First-principles data

K5LiSbAs (space group R3m) | DFT (PBEsol) (remark: doubtful) | hole eff. mass (directional harmonic avg.) 1.316 m0
GaAgMgCaSe$_4$ (space group I$\bar{4}$, No. 82) | DFT (PBEsol) | hole eff. mass (directional harmonic avg.) 1.978 m0 | G$_{VRH}$ 8.93 GPa | polycrystalline Young's modulus (Hill) 25.23 GPa | highest phonon frequency at q = 0 for the cell used in the calculation 282.5 cm^-1 | Mg$_2$AgGaSe$_4$–Ca$_2$AgGaSe$_4$ mixing energy (I$\bar{4}$2m endmembers as reference) -0.699 meV atom⁻¹ | ν$_H$ 0.412
Cs2AgIrCl6 (space group Fm-3m, No. 225) | DFT (r2SCAN) | hole eff. mass (directional harmonic avg.) 2.651 m0
Cs2H4AsPO8 (space group C2) | DFT (PBEsol) (remark: doubtful) | hole eff. mass (directional harmonic avg.) 5.386 m0